DFT results

GGA-PBEsol run on FeCaO2Cl in #12, (100)-oriented surface, film 4.7 angstroms in thickness (remark: not the ground state) finished: surface energy per unit area = 0.5 J/m²
r²SCAN run on ZnGePAs in #9, (010)-oriented surface, film 3.9 angstroms in thickness finished: surface energy per unit area = 0.6 J/m²